DFT results

Q: What does rev-vdW-DF2 give for NiCl2 adsorbed on Si-terminated NiSi2(111) precovered with 5.2 CH3 per nm² (1.15 nm² cell) (remark: this method missed its lab check on clean surfaces; an adsorbed state may be short-lived; it may split as it lands)?
A: The adsorption energy E_ads (negative = bound) is -3.00 eV and the adsorption energy penalty vs. the clean surface (positive = weaker binding) is 0.18 eV.

Task: estimate the r2SCAN meta-GGA result for a Ga atom (bonded to 4 O; 3.75 Å from the defect) at interstitial H (charge +1; as a hydroxyl; nearest metals In at 2.6 Å, Zn at 2.7 Å, In at 2.8 Å, Zn at 2.9 Å and In at 3.0 Å) in amorphous In-Ga-Zn oxide (In:Ga:Zn = 1:2:1) (remark: such values missed their lab check; a learned potential made the glass).
Answer: ⁷¹Ga quadrupole coupling C_Q (eQV_zz/h) 19.6 MHz and quadrupolar asymmetry parameter ηQ 0.59

Task: estimate the HISS result for an O vacancy in the interface region of SiO2 on relaxed Si0.25Ge0.75(001) (0.1 Å into the Si0.25Ge0.75 from interface 1, total charge 0, reaction: Si-Si + H2 → Si-H + H-Si) (remark: one path at one site in one model; may include a change elsewhere in the stack; not checked against measurements).
Answer: transition-state energy relative to the isolated neutral site and gas-phase H2 2.47 eV and relative energy of the final state (zero: separated neutral site and H2 gas molecule) 0.12 eV

Task: estimate the r2SCAN+rVV10 result for a polar Pca2_1 Hf0.5Zr0.5O2(111) slab between the (0001) faces of two ruthenium electrodes shorted together (6 cation planes thick, ordered alloy, hcp Ru strained to fit the film, abrupt single-domain model, polarization counted from cubic fluorite, polarized from bottom to top, with one added O atom just above cation plane 4 from the bottom (by its place in the cubic fluorite), one per 45 Å², neutral cell, planes counted from the interface that the polarization points away from) (remark: not checked against measurements; the added atom left the layer that it was put in).
Answer: polar cation–anion offset (out of plane, cation plane no. 1) 0.17 Å, polar cation–anion offset (out of plane, cation plane no. 2) 0.20 Å, polar cation–anion offset (out of plane, cation plane no. 3) 0.19 Å, polar cation–anion offset (out of plane, cation plane no. 4) 0.20 Å, polar cation–anion offset (out of plane, cation plane no. 5) 0.19 Å and polar cation–anion offset (out of plane, cation plane no. 6) 0.22 Å

Q: What does HSE06 ΔSCF on r2SCAN+rVV10 geometries give for a C atom (in C2H5O; bonded to 2 H, O and C) of reacted EtOH (split into C2H5O (on Y) and H (on O)) on bare bixbyite Y2O3(111) (coverage 0.52 per nm²) (remark: not checked against measurements; other products may be lower)?
A: The shift in C 1s binding energy relative to C bonded to 2 H, O and C in gas-phase ethanol is -1.07 eV.

Task: estimate the r2SCAN meta-GGA result for HfO2:Sr (Pca2₁, 6.25% cation-site substitution, 3.12% of O sites vacant for charge balance) ((111) layer under equibiaxial strain of 0%, one Hf30Sr2O62 special quasi-random cell, domain-wall-free polarization reversal through the tetragonal phase) (remark: the same calculation in r2SCAN+rVV10 missed its lab check; the tetragonal structure is distorted; real films switch at far lower fields).
Answer: intrinsic coercive field from the maximum slope of the switching path, forward 15.8 MV/cm and intrinsic coercive field from max. dE/dP along the path, backward switching 9.0 MV/cm

Q: What does harmonic transition-state theory on rev-vdW-DF2 give for Rh(cyclo-CH2CH2CHCHCH2CHCHCH)* → Rh* + cyclo-CH2CH2CHCHCH2CHCHCH* on Rh(100) (remark: this method missed its lab check on barriers; DFT didn't follow the whole path)?
A: The log10 of the forward rate constant in s⁻¹ at 200 °C is 1.9, the log10 of the forward rate constant in s⁻¹ at 300 °C is 3.7, the log10 of the forward rate constant in s⁻¹ at 400 °C is 5.0 and the log10 of the site-normalized backward rate constant in s⁻¹ at unit coverages, 300 °C is 1.9.

Q: What does PBEsol ΔSCF on r2SCAN+rVV10 geometries give for a surface Al atom (bonded to 5 O; 2.4 Å below the adsorbate-free surface's top heavy atom) beside intact adsorbed AlCl3 on bare amorphous Al2O3 (coverage 0.90 per nm²) (remark: its lab check passed, but had no case like this; one small patch, and a learned potential made the glass; partly dissociated, with a bond stretched by over 18%; its calibration, in a metal, may not carry over; a bond of the surface opens)?
A: The BE(Al 2p3/2) relative to E_vac of the surface prior to adsorption (single-line experimental calibration) is 80.21 eV.

Q: What does ωB97M-V/C-PCM//B3LYP-D4 give for the oxidation of the Ge–Si bond in GeH(OH)2-SiH3 (a cluster model of SiGe) by aqueous H2O2 in the presence of HCl (3 extra waters included explicitly, relative to the preassociated etchant at 1 M, multistep oxidation path) (remark: this method missed its lab check; the change with temperature is unreliable; ωB97M-V's barriers for Ge and SiGe are far above those from measured etch rates)?
A: The log10 of the Eyring rate constant per bond (s⁻¹) at 80 °C and 1 M preassociated etchant is 4.5.

Task: estimate the r2SCAN+rVV10 result for initially bare ZrN(100), after adsorbing 7.2 H per nm² (0.84 nm² cell) (remark: a rebuilt layer, which a real surface needn't reach; from a provisional projection).
Answer: mean H-Zr ICOHP for added H bonded to 2 Zr -2.07 eV and avg. H-Zr bond order from ICOBI, added H on 2 Zr 0.39

Task: estimate the r2SCAN meta-GGA result for an O atom (bonded to 2 In and 1 Ga; 3.19 Å from the defect) at an O vacancy with one H 2.3 Å away (charge -1; as H on metal; the missing O was bonded to 2 In and 2 Zn; the metals nearest to the vacant site are Zn at 1.6 Å, In at 1.8 Å, Zn at 1.9 Å, In at 2.3 Å and Ga at 3.4 Å) in a-InGaZnO4 model prepared by cooling at 270 K/ps (remark: such values missed their lab check; a learned potential made the glass; it may ionize in a larger cell; metals trap two of the electrons, and in HSE06 such forms are almost never as stable as charge +1).
Answer: oxygen-17 quadrupolar coupling C_Q 4.49 MHz and quadrupolar asymmetry parameter ηQ 0.38

Q: What does collision-limit rate theory on PBE0-D3(BJ)//ωB97X-D3(BJ) give for the homogeneous gas-phase protolytic reaction between Hf(NH2)2I2 and NH3 producing Hf(NH2)3I and HI (remark: the same calculation in ωB97M-V missed its lab check on rates; no saddle was found, and the real rate may be far lower; a second search found a slower path, over a saddle)?
A: The log10 of an upper limit on the rate constant (cm³ molecule⁻¹ s⁻¹) at 100 °C in the high-pressure limit is -21.2, the log10 of an upper limit on the rate constant (cm³ molecule⁻¹ s⁻¹) at 200 °C in the high-pressure limit is -18.7, the log10 of an upper limit on the rate constant (cm³ molecule⁻¹ s⁻¹) at 300 °C in the high-pressure limit is -16.9 and the log10 of an upper limit on the rate constant (cm³ molecule⁻¹ s⁻¹) at 400 °C in the high-pressure limit is -15.7.

Task: estimate the r2SCAN ΔSCF on r2SCAN+rVV10 geometries result for an N atom (bonded to 2 C and Ti, and to Ti of the surface; one of 2 alike) of intact adsorbed Ti(NMe2)4 on clean C54-TiSi2(001) (coverage 0.64 × 10¹⁴ cm⁻²) (remark: its lab check passed, but had no case like this; the thin slab distorts; the surface is metastable, as it has a lower form; partly dissociated, with a bond stretched by over 18%).
Answer: binding energy of the N 1s photoemission line (zero at the Fermi level, calibrated using one measured line) 398.08 eV

Task: estimate the ωB97M-V//ωB97X-D3(BJ) result for the gas-phase ligand exchange SnHCl3 + BH3 → SnH2Cl2 + BH2Cl.
Answer: Eckart tunneling coefficient of the highest-lying transition state at 100 °C 1, Eckart tunneling coefficient of the highest-lying transition state at 200 °C 1, Eckart tunneling coefficient of the highest-lying transition state at 300 °C 1 and Eckart tunneling coefficient of the highest-lying transition state at 400 °C 1

Q: What does r2SCAN+rVV10 give for a 3-atom Mo cluster on the bare IrO2(110) surface (lowest-energy 3D or upright configuration) (remark: may include a change of the surface itself; the program warned about an electronic state; the thin slab distorts)?
A: The minimum intra-cluster Mo-Mo bond length is 2.30 Å, the shortest adsorbate–O(surface) distance is 1.94 Å, the Q_Bader of the cluster is 2.02 e, the net spin magnetization of the cluster by Hirshfeld partitioning is 2.1 μB and the cluster adhesion energy referenced to the unrelaxed gas-phase cluster in its supported shape (positive means bound) is 9.10 eV.

Task: estimate the PBEsol at r2SCAN's lattice result for N on O's site in MgO in Fm-3m (charge +4, Cs symmetry, local vibrational mode: the highest of 4) (remark: its lab check passed, but had no case like this).
Answer: ν_harm 965 cm⁻¹